amorphous InGaZnO4 of low density (5.24 g/cm³), O atom (bonded to 1 In, 1 Ga and 1 Zn; 3.07 Å from the defect) at an O vacancy with one H 2.6 Å away (charge -1; as H on metal; the missing O was bonded to 2 In and 2 Zn; the metals nearest to the vacant site are In at 1.6 Å, In at 2.0 Å, Zn at 2.2 Å, Zn at 2.3 Å and Ga at 3.4 Å) / HSE06 on r2SCAN geometries (remark: such values missed their lab check; a learned potential made the glass; metals trap two of the electrons, and in HSE06 such forms are almost never as stable as charge +1) / oxygen-17 quadrupolar coupling C_Q -4.89 MHz
In-Zn-O in the amorphous phase (In:Zn at. ratio 1:3), O atom (bonded to 1 In and 3 Zn; 2.94 Å from the defect) at interstitial H (charge -1; as H on metal; nearest metals In at 1.8 Å, Zn at 2.5 Å, Zn at 2.6 Å, Zn at 2.7 Å and Zn at 3.2 Å) / DFT (r2SCAN) (remark: such values missed their lab check; a learned potential made the glass; usually not the lowest form at this charge) / oxygen-17 quadrupolar coupling C_Q -2.23 MHz / asymmetry η_Q of the quadrupole coupling tensor 0.45
α-cristobalite SiO₂(101) surface with 4.9 single silanol groups per nm², band of the rock of CH3 bonded to C (mixed with the C-C stretch of CH3 bonded to C; the 3rd highest in wavenumber of 3 such; 2 modes per cell) at the reacting site after the step O-SiMe3* + AlMe2(OiPr) → O-AlMe(OiPr)* + SiMe4 (earlier: SiMe3(NMe2) binds at O-H and loses NMe2 as HNMe2), 1.6 nm² supercell / DFT (PBEsol) (remark: not checked against measurements; the product may have lower forms; rough, from few k-points) / IR intensity per cell summed over both in-plane directions 0.9 km/mol
substitutional W on an Ga site near the amorphous Al₂O₃/amorphous InGa₃Zn₂O₈ interface, 0.6 Å into the amorphous InGa3Zn2O8 from interface 1, at a site bonded to 4 O, Fermi level at the VBM of amorphous InGa3Zn2O8, against bcc W and α-Ga / hybrid DFT (HSE06) (remark: one site in one model; includes a wider rearrangement of the stack; a hybrid's energy for a metal is a doubtful reference; not checked against measurements) / ΔH_f (q = +1) -1.80 eV
metathesis reaction ZrH₂Cl₂ + SiH₄ → ZrH₃Cl + SiH₃Cl in the gas phase / ωB97X-D3(BJ) / reacting Zr-Cl bond length in reactant 1 2.32 Å / Mayer bond index for the Zr-Cl bond that reacts in the first reactant 1.11 / Hirshfeld stockholder charge of the first reactant's zirconium atom 0.67 e / reacting Si-H bond distance in reactant 2 1.48 Å / Si–H Mayer bond order in the second reactant (reacting bond) 0.96 / Hirshfeld charge on Si in the second reactant 0.29 e
gaseous SiMe(OSiH3), name: methyl(siloxo)silicon / binary-encounter-Bethe (BEB) theory on G0W0 levels//ωB97X-D3(BJ) (remark: not checked against measurements) / rate coefficient for ionization by electron impact (Maxwell–Boltzmann distribution, k_BT_e = 2 eV) 4.6e-16 m³/s / rate coefficient for ionization by electron impact (Maxwell–Boltzmann distribution, k_BT_e = 3 eV) 3.2e-15 m³/s / rate coefficient for ionization by electron impact (Maxwell–Boltzmann distribution, k_BT_e = 5 eV) 1.9e-14 m³/s / rate coefficient for ionization by electron impact (Maxwell–Boltzmann distribution, k_BT_e = 10 eV) 9.3e-14 m³/s
vitreous SnO₂, one N2 molecule, at one cell's bottleneck, in a ring of 6 Sn and 6 O atoms, centred 1.28 Å from the nearest atom of the undisturbed glass, closest contact N to O 2.17 Å / r2SCAN+rVV10 (remark: not checked against measurements; a learned potential made the glass; bonds of the glass change; for the intact gas, which may also react with the glass; a lower path may be missing) / permeation energy barrier ΔE_perm (top of the easiest pathway through the glass, with the free gas as zero) 4.81 eV / diffusion energy barrier ΔE_diff (top of the easiest pathway through the glass, with the lowest-energy site as zero) 2.84 eV / ZPE correction to the activation energy of permeation 0.08 eV
HI on aluminum-terminated D0₂₃-structured ZrAl₃(110) / detailed balance with unit sticking on optB88-vdW//rev-vdW-DF2 (remark: the same calculation in rev-vdW-DF2 missed its lab check on binding energies; some starts fell apart, so it may be short-lived) / log10(k_des/s⁻¹) at 200 °C 10.5 / log10(k_des/s⁻¹) at 300 °C 11.2 / log10(k_des/s⁻¹) at 400 °C 11.6
Ru(0001) with no preadsorbed species, band of the Ru-F stretch of F bonded to Ru and W (mixed with the skeletal bend at W bonded to five F and three Ru; one mode per cell) at the reacting site before the step WF5* → WF4* + F* (earlier: WF6 dissociates at its bond to F), 1.0 nm² supercell / r2SCAN+rVV10 / bond length averaged over the stretching bonds 2.255 Å / Cartesian harmonic force constant k coupling the two atoms along their bond 2.2 eV/Å² / contribution of the assigned motion to the band 71 %
wurtzite gallium nitride [P6₃mc], nitrogen-nitrogen pair (Nᵢ–Nᵢ), charge +1, C1 symmetry, local vibrational mode: the 6th highest of 7, in a phonon gap / DFT (r2SCAN) (remark: its lab check passed, but had no case like this) / harmonic vibrational frequency 372 cm⁻¹ / harmonic LVM frequency (defect nitrogen pair as ¹⁵N¹⁵N instead of ¹⁴N¹⁴N) 367 cm⁻¹
As vacancy near the interface of In₀.₅Al₀.₅As strained in-plane to the In₀.₅Ga₀.₅As(001) lattice, 0.7 Å into the In0.5Ga0.5As from interface 1, at a site bonded to 1 Al + 1 Ga + 2 In / hybrid DFT (HSE06) (remark: one site in one model; one charge is only metastable; this method missed its lab check; includes rebonding) / vertical transition level relative to the valence band maximum of In₀.₅Ga₀.₅As, q = 0 → -1 1.11 eV / ionic relaxation energy in charge state -1 after a vertical transition from charge state 0 0.40 eV / vertical transition level relative to the valence band maximum of In₀.₅Ga₀.₅As, q = -1 → 0 0.38 eV / ionic relaxation energy in charge state 0 after a vertical transition from charge state -1 0.32 eV / ΔQ (0/-1) 8.2 amu^½ Å
titanium silicon carbide [P6₃/mmc], vacancy-mediated zinc diffusion, Si-site substitutional–vacancy pair, vacancy also on the Si site / DFT (r2SCAN) (remark: not checked against measurements; activation energies built on it missed their lab check) / migration energy in the (001) plane 0.81 eV / energy of the highest solute–vacancy exchange transition state above the lowest-energy solute–vacancy pair 0.81 eV
vitreous Y₂Si₂O₇, reaction Si-O + HF → Si-F + H-O of one molecule with one Si-O bond, for one representative 1.67 Å Si–O bond, attacked Si coordinated by 4 O, leaving O by 2 Si, Si–O–Si angle 123° / r2SCAN+rVV10 (remark: this method missed its lab check on reaction energies; a learned potential made the glass; other bonds change too; the search is unsure in glasses with a metal) / product-state energy with the free molecule plus empty glass as the zero of energy (negative = more stable) 0.16 eV
diffusion of the pair of substitutional S and a vacancy on Si sites along the Σ5 (310)[001] symmetric tilt grain boundary in fluorite NiSi2 / DFT (r2SCAN) (remark: not checked against measurements) / energy change on moving the defect from bulk NiSi₂ to the boundary (negative if energetically favourable) -1.04 eV
aluminum arsenide [F4̄3m], shear plane (110), shear direction [001], remaining stresses zero / DFT (r2SCAN) / separation of the aluminum–arsenic neighbours most extended by the load when sheared to 0% strain 2.457 Å / separation of the aluminum–arsenic neighbours most extended by the load when sheared to 1.4% strain 2.465 Å / separation of the aluminum–arsenic neighbours most extended by the load when sheared to 3.5% strain 2.476 Å / separation of the aluminum–arsenic neighbours most extended by the load when sheared to 7% strain 2.497 Å / separation of the aluminum–arsenic neighbours most extended by the load when sheared to 10.5% strain 2.520 Å / separation of the aluminum–arsenic neighbours most extended by the load when sheared to 14% strain 2.546 Å
4H-SiC [P63mc], vacancy of Si next to interstitial H, on the hexagonal site of Si, net spin 2 μB at charge -1 and 1 μB at charge -2, in a metastable form at charge -2 / DD-r2SCAN (remark: the spin is unsure; such values missed their lab check) / emission FWHM at 0 K for electron capture in charge state -1 0.43 eV / PL FWHM (0 K, hole capture, initial charge -2) 0.38 eV
a CuInP2S6-type monolayer of CuGaP2Se6, in a form that is antipolar, with alternate rows of cells reversed, on the polar form's lattice / DFT (PBEsol) (remark: not checked against measurements) / total energy minus that of the polar form -43.9 meV per 10-atom cell
ScAl₇N₈ [Cm], lithium atom occupying an aluminum lattice site (LiAl), chemically ordered alloy, 2a site, 4 N neighbors, mean bond length 1.91 Å / hybrid DFT (HSE06) (remark: the carriers may be the host's own; a charge may not be stable; the host's gap may be too narrow) / double donor level (+1/+2) above E_v 0.85 eV / double donor level (+1/+2) below E_c 4.50 eV
the aqueous conversion of [WO2(C4H4O5)(OH)]⁻ (distorted octahedral, singlet, ligand bound by 1 alcohol O and 2 carboxyl O, protonated at carboxyl O) to [WO2(C4H4O5)(OH)]⁻ (trigonal bipyramidal, singlet, ligand bound by 1 alcohol O and 1 carboxyl O, protonated at carboxyl O), ligand, in any protonation state: L-malate / PBE0-D3(BJ)/SMD//B3LYP-D4 with no outer waters (remark: not checked against measurements) / standard Gibbs energy change (ΔG°, 25 °C) 7.1 kJ mol⁻¹
(EtCp)Rh(CO)2 + CH₃OH gas-phase protolysis to Rh(CH₃O)(CO)₂ + EtCpH, EtCpH: 1-ethylcyclopentadiene / transition-state theory with Eckart tunneling on PBE0-D3(BJ)//ωB97X-D3(BJ) (remark: the same calculation in ωB97M-V missed its lab check on rates) / common logarithm of the high-pressure limiting rate coefficient in cm³ molecule⁻¹ s⁻¹ at 100 °C -32.7 / common logarithm of the high-pressure limiting rate coefficient in cm³ molecule⁻¹ s⁻¹ at 200 °C -27.4 / common logarithm of the high-pressure limiting rate coefficient in cm³ molecule⁻¹ s⁻¹ at 300 °C -24.1 / common logarithm of the high-pressure limiting rate coefficient in cm³ molecule⁻¹ s⁻¹ at 400 °C -22.2
Ta on Mo's site in free-standing monolayer MoS2 (2H) under 2% biaxial compression / r2SCAN+rVV10+SOC (remark: such values missed their lab check) / acceptor ionization energy (-1/0) 0.47 eV / acceptor level (-1/0) below E_c 1.45 eV / ε(0/-1) − E_vac -5.56 eV
otherwise H-covered Si(001)-2×1, band of the Si-H stretch of SiH bonded to three Si (one mode per cell) beside the reacting site before the step H2O(g) → OH* + H* (at the two atoms of one dimer (bare Si and bare Ge)), 2.4 nm² cell / r2SCAN+rVV10 / harmonic frequency 2156 cm⁻¹ / band position with Morse anharmonic correction 2075 cm⁻¹ / harmonic frequency with H replaced by D 1551 cm⁻¹
an adatom of Cl on free-standing monolayer BiOCl / rev-vdW-DF2 (remark: not checked against measurements) / formation energy of the neutral defect relative to gas-phase Cl₂ 0.84 eV
bare Mo(110), band of the C-C stretch of CH3 bonded to C (mixed with the symmetric N-C stretch of CH bonded to two C and N; the 3rd highest in wavenumber of 3 such; one mode per cell) at the reacting site after the step SiH3(NiPr2) → SiH3* + NiPr2*, 1.1 nm² cell / DFT (PBEsol) (remark: such values missed their lab check in r2SCAN+rVV10; the product may have lower forms) / harmonic frequency 755 cm⁻¹